Within r2SCAN ΔSCF on r2SCAN+rVV10 geometries, a surface Zn atom (bonded to 3 O; 1.5 Å below the adsorbate-free surface's top heavy atom) beside intact adsorbed MoF6 on hydroxylated w-ZnO(0001) with a bridging OH coverage of 5.6 nm⁻² (adsorbate coverage of 0.92 per nm²) (remark: its lab check passed, but had no case like this; the slab has an unscreened polarization field; partly dissociated, with a bond stretched by over 18%; a bond of the surface opens) is found to have a Zn 2p3/2 final-state shift vs. the substrate line of 0.08 eV.